Simulation summary

[rev-vdW-DF2] CH3CNC(CH3)NC(CH2)CH2* ⟶ CH2C(CH2)NC(CH3)NCCH2* + H* at the Ni-terminated (100) facet of δ-phase Ni2Si (lattice constants b < a < c) (remark: not checked against measurements): ΔE of reaction with adsorbates at infinite separation = 0.08 eV
[RPBE//rev-vdW-DF2] the reaction CH3C(O)O* + O* → CH2C(O)O* + OH* on Ru(0001) (remark: not checked against measurements): ΔE of reaction with adsorbates at infinite separation = 1.13 eV
[optB88-vdW//rev-vdW-DF2] reaction cyclo[CH(SiH3)CHCHCHCH]* → cyclo[CH(SiH2)CHCHCHCH]* + H* on Si-terminated hexagonal MoSi2(10-11) (remark: not checked against measurements): ΔE of reaction with adsorbates at infinite separation = -0.75 eV
[r2SCAN+rVV10//rev-vdW-DF2] the reaction Al(CH3)Cl2* → Al(CH3)Cl* + Cl* on Al/Rh-terminated RhAl(110) (remark: this method puts whole depositions too far uphill): ΔE of reaction with adsorbates at infinite separation = -0.06 eV